Si2GeN4 [P21/m], (010) surface, 5.9 Å film
functional: revPBE+D3(BJ)
E_vac − E_CBM: 4.18 eV

InGaAlAs3, (11-20) film, about 8 Å thick (on the ordered crystal's own axes), with P for the outermost As
functional: GGA-PBE
E_vac − E_CBM: 3.91 eV

ZnO [F-43m], (110) surface, 6.5 Å film
functional: HSE06@PBE
E_vac − E_CBM: 4.49 eV
experimental value: ZnO (P63mc): electron affinity = 4.2 eV (approximate)

wurtzite aluminum nitride, (11-20) facet, film thickness 4.7 Å
functional: GGA-PBE
E_vac − E_CBM: 3.34 eV
experimental value: AlN (wurtzite, P63mc): electron affinity = 1.9 eV (298 K)

hexagonal InGaO3 [P63/mmc, #194], (10-10) facet, film thickness 11.5 Å
functional: GGA-PBEsol
E_vac − E_CBM: 5.02 eV

VNbO4 [I41md], (110) surface, 4.7 Å film
functional: WC
E_vac − E_CBM: 4.84 eV

wurtzite InN [P63mc], (11-20) surface, 7.1 Å film
functional: GGA-PBEsol
E_vac − E_CBM: 4.89 eV
experimental value: InN (P63mc): electron affinity = 5.8 eV (approximate)

wurtzite magnesium oxide [P63mc, #186], (11-20) facet, film thickness 5.0 Å
functional: GGA-PBEsol
E_vac − E_CBM: 2.63 eV
experimental value: MgO (Fm-3m): electron affinity = 1 eV